optB86b-vdW run on MgLaAgIn [F-43m], (110) surface, 12.9 Å film (remark: doubtful: it includes the strain energy of another functional's geometry) finished: surface energy = 1.0 J/m²
r2SCAN run on NaYTl2Cl6 [R-3], (11-20) surface, 11.3 Å film finished: electron affinity = 3.0 eV
rVV10 run on TaMo₃S₇Se [P3m1], As-for-S substitution (As_S) (site 3 of 7), 1 in 28 finished: substitution energy = 2.4 eV
PBEsol run on Au₂SiTe₄, film, in (101) orientation,, about 10 Å thick (on the ordered crystal's own axes), with S for the outermost Te finished: mean distance to the nearest neighbour = 2.410 Å, height between the outermost atoms = 8.230 Å, distance from a replaced site to the nearest atom of the rest of the film = 2.086 Å